First-principles data

* SrBNCl2 [R3m], spin polarisation off: r2SCAN+rVV10 formation energy from the elements -2.3 eV atom⁻¹
* YAP (AlYO3): r2SCAN+rVV10 formation energy from the elements -3.7 eV atom⁻¹ [experiment: formation enthalpy = -1813.4 kJ/mol (perovskite, 298 K)]
* Al2TeSe2 [Cc]: HSE06+D3 formation energy from the elements -0.8 eV atom⁻¹
* SnMgNdSb [P4/nmm]: r2SCAN formation energy from the elements -0.7 eV atom⁻¹
* ZnYKTe3 [Cmcm]: r2SCAN+rVV10 formation energy from the elements -1.3 eV atom⁻¹
* OsTaTe4 [Pmn21]: r2SCAN+rVV10 formation energy from the elements -0.3 eV atom⁻¹
* Sn3ZrS6 [Pm]: r2SCAN+rVV10 formation energy from the elements -0.8 eV atom⁻¹
* CuMgAs [F-43m]: r2SCAN formation energy from the elements -0.4 eV atom⁻¹